First-principles data

We ran PET-OMAD-S (machine-learned potential) on the Sc_Al defect (site 2 of 2) in D022 niobium trialuminide (1 of 27 replaced) and found that its substitution energy is 0.92 eV. When the Mn_Cu defect (site 1 of 2) in kesterite-type copper zinc germanium sulfide (1 of 8 replaced) is calculated with GGA-PBEsol, the substitution energy is 0.74 eV. When Zr substituting for Sc in ScGe2 (C2/c) (1 in 10) is calculated with r2SCAN+SOC (remark: doubtful: it includes the strain energy of another functional's geometry), the substitution energy is -0.24 eV. When Rh substituting for Mo in A15 Mo3Si (Pm-3n) (1 in 24) is calculated with SOGGA, the substitution energy is 0.79 eV. We ran r2SCAN-L on Hf substituting for Fe (next to 4 Fe and 4 Si) in Fe3Si (Fm-3m) (1 in 24) (remark: doubtful: it includes the strain energy of another functional's geometry) and found that its substitution energy is 0.90 eV. We ran r²SCAN on Ba substituting for Ce (21-fold site) in CeNiB4 (I4/mmm) (1 in 4) and found that its substitution energy is 3.01 eV. We ran r²SCAN on Mg substituting for Na (site 1 of 2) in KNa2LaCl6 (R3) (1 in 6) and found that its substitution energy is 2.06 eV. We ran HSE on Ge substituting for Al (6-fold site) in Ti6Al7 (R-3m) (1 in 28) (remark: doubtful: it includes the strain energy of another functional's geometry) and found that its substitution energy is 0.30 eV. When Zr substituting for La in LaYO3 (P-6m2) (1 in 6) is calculated with r2SCAN+SOC, the substitution energy is 0.51 eV. We ran SG4 on Sb substituting for Ga in alpha-AgGaO2 (R-3m) (1 in 7) and found that its substitution energy is 2.75 eV. When Ni substituting for Cu in L12 AuCu3 (Pm-3m) (1 in 24) is calculated with GGA-PBEsol, the substitution energy is 0.07 eV. We ran SevenNet-0 (machine-learned potential) on Te substituting for S in chalcopyrite CuAlS2 (I-42d) (1 in 16) and found that its substitution energy is 1.47 eV. When the Zr_Nb defect in niobium oxytriiodide (#5) (1 of 6 replaced) is calculated with r2SCAN+rVV10, the substitution energy is -1.29 eV. When the C_S defect in V5S4 (#87) (1 of 12 replaced) is calculated with LDA (remark: doubtful: it includes the strain energy of another functional's geometry), the substitution energy is 2.63 eV. We ran r²SCAN on Cl substituting for O (site 5 of 8) in Hf2SnGeO8 (Pm) (1 in 16) (remark: doubtful) and found that its substitution energy is 4.52 eV. We ran GGA-PBEsol on Fe substituting for Co (next to 4 Al and 4 Co) in Co3Al (Fm-3m) (1 in 24) and found that its substitution energy is 0.06 eV. We ran HSE on Zn substituting for Pd (11-fold site) in NbPd5Al (P4/mmm) (1 in 20) and found that its substitution energy is 1.97 eV. We ran PET-OMat-S (machine-learned potential) on the Cu_Ag defect in InAgY4 (#123) (1 of 4 replaced) and found that its substitution energy is 0.27 eV. We ran HSE on the Ga_B defect in In2Ru2LaB (#123) (1 of 4 replaced) (remark: doubtful: it includes the strain energy of another functional's geometry) and found that its substitution energy is -0.22 eV. When the Si_Ni defect in NiZr3O (#63) (1 of 6 replaced) is calculated with r²SCAN, the substitution energy is -0.66 eV. We ran vdW-DF3-opt1 on the In_Ir defect in pyrochlore yttrium iridate (1 of 8 replaced) (remark: doubtful: it includes the strain energy of another functional's geometry) and found that its substitution energy is -1.35 eV. When the Sr_Lu defect in M'-lutetium tantalate (1 of 4 replaced) is calculated with r2SCAN+rVV10 (remark: doubtful: it includes the strain energy of another functional's geometry), the substitution energy is 4.75 eV. We ran GGA-PBEsol on the Sr_Cs defect in AuCsH3 (#139) (1 of 6 replaced) and found that its substitution energy is 0.00 eV. We ran r2SCAN+D3(BJ)-ATM on the Au_Mo defect in dimolybdenum carbide (#162) (1 of 18 replaced) (remark: doubtful) and found that its substitution energy is 2.57 eV.